DFT results

1. HoNi4B (#191): r²SCAN plasma frequency 3.7 eV, Fermi velocity vF (rms) 0.42 ×10⁶ m/s, total DOS at the Fermi level (both spins) 0.36 per eV per atom, electron–phonon coupling constant λ 0.23, transport electron-phonon coupling constant 0.23, median phonon energy weighted by α_tr²F(ω)/ω 16 meV
2. HfPdGa (P-62c): PBEsol+SOC plasma frequency 1.8 eV, Fermi velocity vF (rms) 0.23 ×10⁶ m/s, total DOS at the Fermi level (both spins) 0.38 per eV per atom, electron–phonon coupling constant λ 0.50, transport electron-phonon coupling constant 0.60, median phonon energy weighted by α_tr²F(ω)/ω 9.4 meV
3. NbNiB (Cmcm): r²SCAN plasma frequency 3.4 eV, Fermi velocity vF (rms) 0.35 ×10⁶ m/s, total DOS at the Fermi level (both spins) 0.40 per eV per atom, electron–phonon coupling constant λ 0.30, transport electron-phonon coupling constant 0.31, median phonon energy weighted by α_tr²F(ω)/ω 22 meV
4. Nb3GaC (Cmcm): r²SCAN plasma frequency 3.3 eV, Fermi velocity vF (rms) 0.37 ×10⁶ m/s, ω_log 21 meV, λ-weighted rms phonon frequency √⟨ω²⟩ 29 meV, EPC constant λ × second moment of the phonon energy ⟨ω²⟩ 440 meV², phonon energy at which the cumulative electron-phonon coupling λ(ω) reaches half its total 20 meV